Within r2SCAN + SOC, n-type conduction in hieratite (K2SiF6) is found to have a highest power factor over relaxation time (300 K) of 3.2 ×10¹⁰ W/(m K² s), a highest power factor over relaxation time (600 K) of 8.8 ×10¹⁰ W/(m K² s) and a highest power factor over relaxation time (900 K) of 16 ×10¹⁰ W/(m K² s).